amorphous Si3N4 with surface densities of 4.3 NH2 and 4.3 NH per nm², reaction Ge2H6 → Ge2H5* + H* (with the H going to the surface's N, opening one of the surface's Si-N bonds), 1.16 nm² cell / r2SCAN+rVV10 (remark: its edge-sharing tetrahedra may be unusually reactive; one patch of a glass that a learned potential made; the slab has a lower form) / length of the new H-N bond in the product 1.02 Å / length of the new Ge-Si bond in the product 2.40 Å
clean TiN(100) surface, reaction Ru(EtCp)(dmpd) → C14H19Ru* + H* (by C-H scission, with the H going to the surface's N; Ru(EtCp)(dmpd) = (2,4-dimethylpentadienyl)(ethylcyclopentadienyl)ruthenium), 1.16 nm² cell / r2SCAN+rVV10 / length of the new H-N bond in the product 1.04 Å